Cs4PBr (R-3m)
functional: PET-OMat-S (machine-learned potential)
volume: 54.4 Å³/atom

MnNaSb (P4/nmm, tetragonal)
functional: DFT-PBEsol
largest spin moment on one atom: 3.561 μB
measured: ordered moment 4.08 μB (PbFCl type, for Mn, extrapolated to 0 K)

Ta2PdS3Se3 (Cm, monoclinic), neutral point defect V_Ta (next to 3 S and 4 Se), cell size N_atoms = 27
functional: DFT (LDA)
density of states within about 0.4 eV of the Fermi level: 0.243 states/eV per atom

CoPtRhCuAl8 (Cmmm)
functional: DFT-PBE
remark: doubtful: the cell and its end members may not have kept one structure
energy of mixing from CoRh2CuAl8 and CoPt2CuAl8 in the Cmmm structure: 2.976 meV/atom

HgMgSeTe (R3m), (11-20) surface, 9.0 Å film
functional: r²SCAN+D4
remark: doubtful: it includes the strain energy of another functional's geometry
surface energy: 0.34 J/m2

sodium chromium disulfide (R-3m, rhombohedral), point defect P_S, -3% (0001) epitaxial strain, dopant fraction 1/14
functional: DFT-PBEsol
calculated widest gap near the Fermi level: 0.284 eV
calculated gap between filled and empty levels: 0.000 eV

rock-salt sodium iodide (110), slab thickness = 6.8 Å
functional: DFT-PBEsol
mean distance to the nearest neighbour: 3.145 Å
distance between the film's outermost nuclei: 4.556 Å
shortest distance between two atoms: 3.084 Å

PtSSe (P21/m), sheet, 1 layer
functional: r²SCAN+D3(BJ)
electron affinity: 4.45 eV

CdMg2O3 (Immm, orthorhombic)
functional: DFT-PBEsol
volume: 10.7 Å³/atom

AgCuBr2 (P-4m2, tetragonal), neutral point defect Ag_Cu, 32-atom simulation cell, with respect to the elemental phases
functional: PBE+D3(BJ)
remark: doubtful: it includes the strain energy of another functional's geometry
defect formation energy: -0.26 eV

MoWSe3Te, two-dimensional crystal
functional: DFT-PBEsol
mean distance to the nearest neighbour: 2.549 Å
height between the outermost atoms: 3.546 Å
lattice constant a: 3.330 Å
lattice constant b: 5.748 Å
mean distance from Se to its 3 nearest neighbours: 2.525 Å

tantalum disulfide, neutral point defect V_S in a sheet, cell size N_atoms = 36
functional: optB88-vdW
remark: doubtful
work function: 5.16 eV

Al7GaN6P2 (P1, triclinic), neutral point defect Al_i, 32-atom simulation cell, with respect to the elemental phases
functional: PET-OMat-S (machine-learned potential)
defect formation energy: 2.39 eV

Al3Cu2Ru (Pmma, orthorhombic), point defect Fe_Al (next to 6 Al, 4 Cu and 4 Ru), 1 out of 12
functional: DFT-PBEsol
lattice constant a: 5.745 Å
lattice constant b: 3.008 Å
lattice constant c: 8.943 Å
mean distance from the doped site to its 14 nearest neighbours: 2.708 Å
change in volume per atom: -0.507 %

EuLuHgCd (I-4m2)
functional: DFT-PBE
largest spin moment on one atom: 6.552 μB
energy of mixing from Eu2HgCd and Lu2HgCd in the Fm-3m structure: 34.83 meV/atom

WMgSrBaO6 (F-43m, cubic)
functional: DFT-PBE
bulk modulus: 126 GPa

Co2GeSi (P21), (100) surface, 13.6 Å film
functional: CHGNet 0.3.0 (machine-learned potential)
surface energy: 0.74 J/m2

Pb2SSe (11-20) (P3m1, trigonal), slab thickness = 10.4 Å
functional: DFT-PBEsol
electron affinity: 4.10 eV

orthorhombic tridymite (silica) (C2221, orthorhombic), (110)-oriented surface, slab thickness = 13.2 Å
functional: PBE+D3(BJ)
electron affinity: 5.00 eV
measured: SiO2 (amorphous): electron affinity 0.9 eV (298 K)

zinc-blende ZnS (110), slab thickness = 13.3 Å
functional: Stillinger-Weber (force field)
surface energy: 1.19 J/m2

NiFeB2 (010) (Amm2, orthorhombic), slab thickness = 8.6 Å
functional: DFT-PBEsol
mean distance to the nearest neighbour: 1.925 Å
distance between the film's outermost nuclei: 7.075 Å
shortest distance between two atoms: 1.750 Å

GaInSe2 (P-3m1, trigonal), two-dimensional crystal, 1-layer
functional: HSE03
calculated smallest direct gap: 2.341 eV

galena (PbS) (Fm-3m), (001) surface, 11.8 Å film
functional: DFT-PBEsol
ionization energy: 4.43 eV
measured: PbS (Fm-3m): ionisation energy 5 eV (photoemission threshold)

Al3Cu2, (0001) slab, thickness ≈ 10 Å
functional: DFT-PBEsol
work function: 4.21 eV